DFT results

According to PBE, a neutral Ba vacancy in cubic ordered Ba0.5Sr0.5Hf0.5Ti0.5O3 (F-43m) (40-atom cell) has an average displacement of first-nearest-neighbor atoms away from the defect site of 0.054 Å and a largest host-atom relaxation distance of 0.073 Å.
At the PBEsol level, a neutral S vacancy (site 1 of 4) in Zn3S2Se (P3m1) (36-atom cell) shows an average displacement of first-nearest-neighbor atoms away from the defect site of -0.245 Å and a largest host-atom relaxation distance of 0.528 Å.
At the PBE level, a neutral Si vacancy (site 1 of 2) in GeSi5N8 (I-4) (28-atom cell) shows an average displacement of first-nearest-neighbor atoms away from the defect site of 0.114 Å and a largest host-atom relaxation distance of 0.195 Å.
At the PBEsol level, a neutral In vacancy in orthorhombic ordered Al0.75In0.25Sb0.5As0.5 (Pmm2) (32-atom cell) shows an average displacement of first-nearest-neighbor atoms away from the defect site of -0.373 Å and a largest host-atom relaxation distance of 0.583 Å.
At the PBEsol level, neutral antisite Si on the Pt sublattice in orthorhombic HfPtSi2 (Pmn21) (32-atom cell) shows an average displacement of first-nearest-neighbor atoms away from the defect site of 0.058 Å and a largest host-atom relaxation distance of 0.209 Å.
According to PBEsol, a neutral Al vacancy in tetragonal Pt3Al (P4/mbm) (32-atom cell) has an average displacement of first-nearest-neighbor atoms away from the defect site of -0.032 Å and a largest host-atom relaxation distance of 0.104 Å.
According to PBEsol, a neutral P vacancy (site 5 of 5) in trigonal Ga3Al3P5As (P3m1) (36-atom cell) has an average displacement of first-nearest-neighbor atoms away from the defect site of -0.233 Å and a largest host-atom relaxation distance of 0.338 Å.
According to PBE, a neutral Ni vacancy in rhombohedral nickel(II) oxide (R-3m) (28-atom cell) has an average displacement of first-nearest-neighbor atoms away from the defect site of 0.186 Å and a largest host-atom relaxation distance of 0.188 Å.
At the PBE level, a neutral In vacancy in rhombohedral CdInAlO4 (R3m) (28-atom cell) shows an average displacement of first-nearest-neighbor atoms away from the defect site of 0.212 Å and a largest host-atom relaxation distance of 0.289 Å.
According to LDA, a neutral Si vacancy (site 2 of 7) in rhombohedral SnSi11 (R3) (24-atom cell) has an average displacement of first-nearest-neighbor atoms away from the defect site of -0.264 Å and a largest host-atom relaxation distance of 0.578 Å.
At the PBE level, a neutral Al vacancy in Hf4Al2CN (P-3m1) (32-atom cell) shows an average displacement of first-nearest-neighbor atoms away from the defect site of -0.010 Å and a largest host-atom relaxation distance of 0.054 Å.
According to PBE, a neutral N vacancy (site 2 of 4) in alpha-silicon nitride (P31c) (28-atom cell) has an average displacement of first-nearest-neighbor atoms away from the defect site of -0.066 Å and a largest host-atom relaxation distance of 0.073 Å.
According to r²SCAN, a neutral O vacancy in wurtzite magnesium oxide (36-atom cell) has an average displacement of first-nearest-neighbor atoms away from the defect site of 0.004 Å and a largest host-atom relaxation distance of 0.040 Å.
According to PBEsol, a neutral Ga vacancy in MAX-phase Ti2GaC (32-atom cell) has an average displacement of first-nearest-neighbor atoms away from the defect site of 0.003 Å and a largest host-atom relaxation distance of 0.032 Å.
At the PBE level, a neutral O vacancy in cubic perovskite barium zirconate (35-atom cell) shows an average displacement of first-nearest-neighbor atoms away from the defect site of 0.030 Å and a largest host-atom relaxation distance of 0.071 Å.
At the PBEsol level, a neutral Ta vacancy (site 2 of 2) in tetragonal Ta3TiC4 (P4/mmm) (32-atom cell) shows an average displacement of first-nearest-neighbor atoms away from the defect site of 0.027 Å and a largest host-atom relaxation distance of 0.070 Å.
At the PBE level, a neutral Si vacancy (next to 4 Si) in cubic Si7C (P-43m) (32-atom cell) shows an average displacement of first-nearest-neighbor atoms away from the defect site of -0.292 Å and a largest host-atom relaxation distance of 0.462 Å.
At the PBEsol level, a neutral In-on-Te antisite (next to 3 In and 1 Li) in LiInTe2 (P3m1) (36-atom cell) shows an average displacement of first-nearest-neighbor atoms away from the defect site of 0.053 Å and a largest host-atom relaxation distance of 1.069 Å.
At the PBE level, neutral antisite P on the Al sublattice in CuPt-type In0.5Al0.5P (28-atom cell) shows an average displacement of first-nearest-neighbor atoms away from the defect site of 0.043 Å and a largest host-atom relaxation distance of 0.164 Å.
At the r²SCAN level, a neutral N vacancy (next to 2 Ge and 1 Sn) in Sn3Ge3N8 (P-6) (28-atom cell) shows an average displacement of first-nearest-neighbor atoms away from the defect site of -0.130 Å and a largest host-atom relaxation distance of 0.422 Å.
At the PBEsol level, a neutral P vacancy (site 1 of 6) in beta-ruthenium tetraphosphide (30-atom cell) shows an average displacement of first-nearest-neighbor atoms away from the defect site of -0.018 Å and a largest host-atom relaxation distance of 0.193 Å.
At the PBE level, a neutral Al vacancy (next to 10 Al and 2 Cu) in monoclinic CuAl6 (C2/m) (28-atom cell) shows an average displacement of first-nearest-neighbor atoms away from the defect site of -0.055 Å and a largest host-atom relaxation distance of 0.160 Å.
According to PBEsol, neutral antisite Ti on the Si sublattice (6-fold site) in monoclinic TiIrSi2 (P21/m) (32-atom cell) has an average displacement of first-nearest-neighbor atoms away from the defect site of 0.083 Å and a largest host-atom relaxation distance of 0.135 Å.
According to PBE, a neutral Si vacancy (9-fold site) in PtCo2Si6 (Immm) (36-atom cell) has an average displacement of first-nearest-neighbor atoms away from the defect site of -0.011 Å and a largest host-atom relaxation distance of 0.051 Å.